Al2CS [Pna21] was studied in r2SCAN, where its net magnetic moment μ equals 0.00 μB/atom.
Na2MgI2Br2 [Cmmm] was studied in r2SCAN+rVV10, where its density equals 3.75 g/cc, its decomposition energy ΔEd (compound minus competing phases) equals 25 meV per atom and its cohesive energy per atom equals 2.97 eV atom⁻¹.